Simulation summary

monoclinic zinc tungsten oxide (space group P2/c) by r2SCAN (remark: without LO-TO splitting) -> top zone-centre optical mode 901 cm⁻¹ [lab value: highest zone-centre phonon = 906.9 cm⁻¹ (wolframite, highest Raman-active mode (Ag); infrared modes not listed, Raman spectroscopy)]
rhombohedral B4N2PAs (space group R3m), +1.6% [11-20] uniaxial strain by r2SCAN (remark: without LO-TO splitting) -> top zone-centre optical mode 1091 cm⁻¹